1. CH₃CCH on Ni-terminated δ-Ni₂Si(100), axes b < a < c: rev-vdW-DF2 (remark: this method missed its lab check on binding energies) harmonic free energy of adsorption at 10 Pa (200 °C) -0.69 eV, harmonic free energy of adsorption at 10 Pa (300 °C) -0.42 eV, harmonic free energy of adsorption at 10 Pa (400 °C) -0.16 eV
2. W(C₆H₆)₂* on Si-terminated t-WSi₂(112): rev-vdW-DF2 (remark: this method missed its lab check on binding energies) harmonic free energy of adsorption at 10 Pa (200 °C) 0.11 eV, harmonic free energy of adsorption at 10 Pa (300 °C) 0.38 eV, harmonic free energy of adsorption at 10 Pa (400 °C) 0.64 eV
3. BHBr₂(ads) on W(110): r2SCAN+rVV10//rev-vdW-DF2 (remark: the same calculation in rev-vdW-DF2 missed its lab check on binding energies; some starts fell apart, so it may be short-lived) harmonic free energy of adsorption at 10 Pa (200 °C) -1.86 eV, harmonic free energy of adsorption at 10 Pa (300 °C) -1.59 eV, harmonic free energy of adsorption at 10 Pa (400 °C) -1.33 eV
4. CH₃NCH₂ on Si-terminated h-MoSi₂(101̄1): optB88-vdW//rev-vdW-DF2 (remark: the same calculation in rev-vdW-DF2 missed its lab check on binding energies) harmonic free energy of adsorption at 10 Pa (200 °C) -0.56 eV, harmonic free energy of adsorption at 10 Pa (300 °C) -0.28 eV, harmonic free energy of adsorption at 10 Pa (400 °C) 0.01 eV
5. atomic I adsorbed on Ru(0001): rev-vdW-DF2 (remark: this method missed its lab check on binding energies) harmonic free energy of adsorption at 10 Pa (200 °C) -2.69 eV, harmonic free energy of adsorption at 10 Pa (300 °C) -2.48 eV, harmonic free energy of adsorption at 10 Pa (400 °C) -2.27 eV
6. H₂O adsorbate on the Al/Rh-terminated RhAl(110) facet: rev-vdW-DF2 (remark: this method missed its lab check on binding energies) harmonic free energy of adsorption at 10 Pa (200 °C) 0.54 eV, harmonic free energy of adsorption at 10 Pa (300 °C) 0.75 eV, harmonic free energy of adsorption at 10 Pa (400 °C) 0.96 eV
7. Ir(acac)(CO)2 adsorbed on Si-terminated IrSi(011) (axes b < a < c), acac: acetylacetonate: r2SCAN+rVV10//rev-vdW-DF2 (remark: the same calculation in rev-vdW-DF2 missed its lab check on binding energies) harmonic free energy of adsorption at 10 Pa (200 °C) -1.87 eV, harmonic free energy of adsorption at 10 Pa (300 °C) -1.57 eV, harmonic free energy of adsorption at 10 Pa (400 °C) -1.26 eV
8. cyclo[CH2CH2CH2CH2CH2CH2CHCH] adsorbed on Rh(211): optB88-vdW//rev-vdW-DF2 (remark: the same calculation in rev-vdW-DF2 missed its lab check on binding energies) harmonic free energy of adsorption at 10 Pa (200 °C) -0.76 eV, harmonic free energy of adsorption at 10 Pa (300 °C) -0.48 eV, harmonic free energy of adsorption at 10 Pa (400 °C) -0.20 eV
9. SiH₃F adspecies on the Si termination of NbSi₂(101̄2): optB88-vdW//rev-vdW-DF2 (remark: the same calculation in rev-vdW-DF2 missed its lab check on binding energies; some starts fell apart, so it may be short-lived) harmonic free energy of adsorption at 10 Pa (200 °C) 0.37 eV, harmonic free energy of adsorption at 10 Pa (300 °C) 0.63 eV, harmonic free energy of adsorption at 10 Pa (400 °C) 0.88 eV
10. cyclo[CH2CH2CH2CH2CH2] adsorbed on Si-terminated NiSi2(111): rev-vdW-DF2 (remark: this method missed its lab check on binding energies) harmonic free energy of adsorption at 10 Pa (200 °C) 0.75 eV, harmonic free energy of adsorption at 10 Pa (300 °C) 0.98 eV, harmonic free energy of adsorption at 10 Pa (400 °C) 1.21 eV
11. SiCl3CH3 adsorbed on Si-terminated TaSi2(10-12): rev-vdW-DF2 (remark: this method missed its lab check on binding energies) harmonic free energy of adsorption at 10 Pa (200 °C) 0.78 eV, harmonic free energy of adsorption at 10 Pa (300 °C) 1.02 eV, harmonic free energy of adsorption at 10 Pa (400 °C) 1.25 eV
12. Al(C₂H₅)₂(CH₃O) adspecies on the Al termination of Al₃Ta(110): RPBE//rev-vdW-DF2 (remark: the same calculation in rev-vdW-DF2 missed its lab check on binding energies; some starts fell apart, so it may be short-lived) harmonic free energy of adsorption at 10 Pa (200 °C) 0.65 eV, harmonic free energy of adsorption at 10 Pa (300 °C) 0.95 eV, harmonic free energy of adsorption at 10 Pa (400 °C) 1.25 eV
13. BH₃(ads) on Ir(111): r2SCAN+rVV10//rev-vdW-DF2 (remark: the same calculation in rev-vdW-DF2 missed its lab check on binding energies) harmonic free energy of adsorption at 10 Pa (200 °C) -2.08 eV, harmonic free energy of adsorption at 10 Pa (300 °C) -1.83 eV, harmonic free energy of adsorption at 10 Pa (400 °C) -1.58 eV
14. AlClI₂ adsorbate on the Al/Ni-terminated NiAl(110) facet: RPBE//rev-vdW-DF2 (remark: the same calculation in rev-vdW-DF2 missed its lab check on binding energies; a pose with a barely broken bond is lower; some starts fell apart, so it may be short-lived) harmonic free energy of adsorption at 10 Pa (200 °C) 0.54 eV, harmonic free energy of adsorption at 10 Pa (300 °C) 0.80 eV, harmonic free energy of adsorption at 10 Pa (400 °C) 1.06 eV
15. MoO2Cl adsorbed on Mo(110): optB88-vdW//rev-vdW-DF2 (remark: the same calculation in rev-vdW-DF2 missed its lab check on binding energies; some starts fell apart, so it may be short-lived) harmonic free energy of adsorption at 10 Pa (200 °C) -4.01 eV, harmonic free energy of adsorption at 10 Pa (300 °C) -3.71 eV, harmonic free energy of adsorption at 10 Pa (400 °C) -3.41 eV
16. Al(CH3)ClF adsorbed on Al-terminated γ-TiAl(110): rev-vdW-DF2 (remark: this method missed its lab check on binding energies) harmonic free energy of adsorption at 10 Pa (200 °C) -0.46 eV, harmonic free energy of adsorption at 10 Pa (300 °C) -0.19 eV, harmonic free energy of adsorption at 10 Pa (400 °C) 0.08 eV
17. cyclo[CH₂CH₂CH₂CH₂CH₂CH₂CHCH] surface species on platinum (111): rev-vdW-DF2 (remark: this method missed its lab check on binding energies) harmonic free energy of adsorption at 10 Pa (200 °C) -0.39 eV, harmonic free energy of adsorption at 10 Pa (300 °C) -0.11 eV, harmonic free energy of adsorption at 10 Pa (400 °C) 0.18 eV
18. SiCl3OCH(CH3)2 adsorbed on Si/Ti-terminated C54-TiSi2(131) (axes a < b < c): rev-vdW-DF2 (remark: this method missed its lab check on binding energies) harmonic free energy of adsorption at 10 Pa (200 °C) 0.20 eV, harmonic free energy of adsorption at 10 Pa (300 °C) 0.48 eV, harmonic free energy of adsorption at 10 Pa (400 °C) 0.76 eV
19. CH2CCHCCH adsorbed on Ni/Si-terminated NiSi(010) (axes b < a < c): rev-vdW-DF2 (remark: this method missed its lab check on binding energies) harmonic free energy of adsorption at 10 Pa (200 °C) -2.83 eV, harmonic free energy of adsorption at 10 Pa (300 °C) -2.49 eV, harmonic free energy of adsorption at 10 Pa (400 °C) -2.15 eV
20. CH₃C(CH₂)CH₃ adspecies on the Si termination of Mo₃Si(110): r2SCAN+rVV10//rev-vdW-DF2 (remark: the same calculation in rev-vdW-DF2 missed its lab check on binding energies) harmonic free energy of adsorption at 10 Pa (200 °C) 0.55 eV, harmonic free energy of adsorption at 10 Pa (300 °C) 0.79 eV, harmonic free energy of adsorption at 10 Pa (400 °C) 1.02 eV
21. c-C5H6/Al₃Sc(111) (Al/Sc-terminated): optB88-vdW//rev-vdW-DF2 (remark: the same calculation in rev-vdW-DF2 missed its lab check on binding energies) harmonic free energy of adsorption at 10 Pa (200 °C) 0.14 eV, harmonic free energy of adsorption at 10 Pa (300 °C) 0.41 eV, harmonic free energy of adsorption at 10 Pa (400 °C) 0.68 eV
22. SiH3Cl adsorbed on Si-terminated ZrSi2(021) (axes c < a < b): r2SCAN+rVV10//rev-vdW-DF2 (remark: the same calculation in rev-vdW-DF2 missed its lab check on binding energies) harmonic free energy of adsorption at 10 Pa (200 °C) 0.66 eV, harmonic free energy of adsorption at 10 Pa (300 °C) 0.89 eV, harmonic free energy of adsorption at 10 Pa (400 °C) 1.11 eV
23. H₂/ScSi(010) (Sc/Si-terminated, axis convention c < a < b): RPBE//rev-vdW-DF2 (remark: the same calculation in rev-vdW-DF2 missed its lab check on binding energies) harmonic free energy of adsorption at 10 Pa (200 °C) 0.83 eV, harmonic free energy of adsorption at 10 Pa (300 °C) 1.01 eV, harmonic free energy of adsorption at 10 Pa (400 °C) 1.18 eV
24. Si(CH3)3(OCH(CH2N(CH3)2)(CH3)) adsorbed on Ni(111): optB88-vdW//rev-vdW-DF2 (remark: the same calculation in rev-vdW-DF2 missed its lab check on binding energies) harmonic free energy of adsorption at 10 Pa (200 °C) -0.15 eV, harmonic free energy of adsorption at 10 Pa (300 °C) 0.15 eV, harmonic free energy of adsorption at 10 Pa (400 °C) 0.46 eV